First-principles data

We ran r2SCAN+U on Cu3Fe4ScO12 (Im-3) and found that its calculated density is 5.50 g/cm3.
When SbSeBr (Pnma) is calculated with r2SCAN+rVV10, the calculated density is 5.37 g/cm3 and the cohesive energy of the solid is 2.82 eV per atom. In the lab, it shows a density of 5.57 g/cm³ (298 K, X-ray).
We ran r2SCAN+rVV10 on YPbCl5 (P-1) and found that its calculated density is 4.48 g/cm3, its energy above the convex hull of competing phases is 3 meV/atom and its cohesive energy of the solid is 4.17 eV per atom.
When PdNiTi2 (Pmm2) is calculated with r2SCAN, the calculated density is 7.49 g/cm3, the cohesive energy of the solid is 4.94 eV per atom and the density of states at the Fermi level is 1.004 per eV per atom.
We ran r2SCAN+rVV10 on PbReO4Cl (P63/m) and found that its calculated density is 6.43 g/cm3, its energy above the convex hull of competing phases is 61 meV/atom and its cohesive energy of the solid is 5.04 eV per atom.
When CoMgK2F6 (P4/mmm) is calculated with r2SCAN+U, the calculated density is 3.51 g/cm3 and the energy above the convex hull of competing phases is 2 meV/atom.
When GeSi (R-3m) is calculated with r2SCAN, the calculated density is 3.91 g/cm3, the energy above the convex hull of competing phases is 14 meV/atom and the cohesive energy of the solid is 4.26 eV per atom.
We ran r2SCAN on Ba3As2O8 (R-3m) and found that its calculated density is 5.57 g/cm3, its energy above the convex hull of competing phases is -171 meV/atom and its cohesive energy of the solid is 5.18 eV per atom. When it is measured, the density is 5.6 g/cm³ (trigonal).
We ran r2SCAN+U+rVV10 on WVRbBr6 (P3m1) and found that its calculated density is 4.43 g/cm3.
When Nb3NaO6 (Immm) is calculated with r2SCAN, the calculated density is 5.53 g/cm3, the cohesive energy of the solid is 6.45 eV per atom and the density of states at the Fermi level is 0.10 per eV per atom.
We ran r2SCAN+rVV10 on Al2CaSe4 (I422) and found that its calculated density is 3.91 g/cm3 and its cohesive energy of the solid is 4.30 eV per atom.
We ran r2SCAN+rVV10 on CaTlCl3 (Cmcm) and found that its calculated density is 4.22 g/cm3, its energy above the convex hull of competing phases is -19 meV/atom and its cohesive energy of the solid is 3.89 eV per atom. In the lab, CaTlCl3 (phase not stated) shows a density of 3.77 g/cm³.
We ran PBE on TiScN2 (R-3m) and found that its calculated density is 4.83 g/cm3, its cohesive energy of the solid is 6.81 eV per atom and its density of states at the Fermi level is 0.34 per eV per atom.
We ran r2SCAN+rVV10 on VTaH2Se4 (P-6m2) and found that its calculated density is 7.01 g/cm3, its energy above the convex hull of competing phases is 36 meV/atom and its cohesive energy of the solid is 4.31 eV per atom.
When Sn2MnO6 (P42/mnm) is calculated with r2SCAN, the calculated density is 6.45 g/cm3, the energy above the convex hull of competing phases is 42 meV/atom and the cohesive energy of the solid is 4.85 eV per atom.
We ran r2SCAN+rVV10 on YbRbBr3 (Pnma) and found that its calculated density is 4.87 g/cm3, its energy above the convex hull of competing phases is 9 meV/atom and its cohesive energy of the solid is 3.64 eV per atom.